Computed values

## N-doped (11-23)[1-100] symmetric tilt GB in hcp Ru, areal solute density 1/0.83 nm⁻²
r²SCAN results
remark: not checked against measurements; the host has moments that may be an artifact
E_seg^FS (interstitial site in bulk Ru → most stable site on either fracture surface, negative = bound): -2.93 eV

## gas-phase protolysis Rh(cod)Cp + HCl → Rh(cod)Cl + CpH, cod: 1,5-cyclooctadiene
transition-state theory with Eckart tunneling on ωB97M-V//ωB97X-D3(BJ) results
remark: this method missed its lab check on rates
decadic logarithm of the reaction rate constant in cm³ per molecule per second at 100 °C in the high-pressure limit: -25.9
decadic logarithm of the reaction rate constant in cm³ per molecule per second at 200 °C in the high-pressure limit: -23.3
decadic logarithm of the reaction rate constant in cm³ per molecule per second at 300 °C in the high-pressure limit: -21.6
decadic logarithm of the reaction rate constant in cm³ per molecule per second at 400 °C in the high-pressure limit: -20.4

## clean Cu(111) surface, surface Cu atom (bonded to 9 Cu, and to Ge and I of the adsorbate; level with the adsorbate-free surface's top heavy atom) beside reacted GeI4 (split into GeI (on Cu) and 3 × I (on Cu)), adsorbed at a surface density of 1.14 × 10¹⁴ per cm²
RPBE ΔSCF on r2SCAN+rVV10 geometries results
remark: its lab check passed, but had no case like this; other products may be lower
Cu 2p3/2 core-level binding energy relative to E_F (calibrated against one experimental peak): 932.82 eV
copper 2p3/2 core-electron binding energy shift (ΔCEBE) from the same level in the substrate: 0.01 eV

## normal As–As bond in the vicinity of the In0.5Ga0.5As(001)/Al2O3 interface (In0.5Ga0.5As with As termination), 1.2 Å into the In0.5Ga0.5As from interface 1, the upper As-terminated (001) face of In0.5Ga0.5As against Al2O3, total charge +1, reaction: among the atoms of As-H-As, a step that breaks As-As and As-H and forms As-As, O-H and Al-O
r2SCAN + transition-state theory with a kT/h prefactor results
remark: one path at one site in one model; a more direct path may be much lower; more than one step, with one saddle converged; not checked against measurements
log10 of the ZPE-corrected forward rate constant in s⁻¹ at 125 °C: -15.5
log10 of the ZPE-corrected forward rate constant in s⁻¹ at 400 °C: -3.7